DFT results

La2YScO8 (Cm)
functional: MACE-MPA-0+D3(BJ) (machine-learned potential)
Voigt–Reuss–Hill shear modulus: 42.23 GPa
Young's modulus (Voigt–Reuss–Hill average): 115.2 GPa
max. Γ phonon freq. (computed cell): 859.4 1/cm
ΔE_mix vs. Cm LaYO₄ and Cm LaScO₄: 2.526 meV atom⁻¹
isotropic Poisson ratio (VRH): 0.364
polycrystalline longitudinal sound velocity: 6.006 km/s

LiTiPtTl (F-43m, No. 216)
functional: PET-OMat-S (machine-learned potential)
polycrystalline longitudinal sound velocity: 3.908 km/s
polycrystalline transverse sound velocity: 1.913 km/s
θ_D^el: 250.7 K

ScInGaN₃ (P3m1, No. 156), uniaxial [0001] strain of +1.5%
functional: r²SCAN
strain energy: 2.896 meV atom⁻¹
uniaxial stress σ (positive in tension): 5.749 GPa

Pt₆Ge₂S (P-62m, No. 189)
functional: GGA-PBEsol
lowest zone-center optical phonon frequency (negative if imaginary): -110.3 1/cm

Li2BaCaSb2 (P-3m1)
functional: vdW-DF3-opt2
formation energy: -1.01 eV/atom

MgMoN2 (P63/mmc)
functional: HSE
calculated minimum direct band gap: 2.357 eV

ordered YHf₀.₅Ti₁.₅Ir₂ (C222, No. 21), uniaxial [100] strain of -1.6%
functional: GGA-PBEsol
lowest zone-center optical phonon frequency (negative if imaginary): 70.29 1/cm

Sc₄S (R-3m, No. 166), pressure: 0.5 GPa
functional: r2SCAN+D3(BJ)
volume: 22.2 Å^3/atom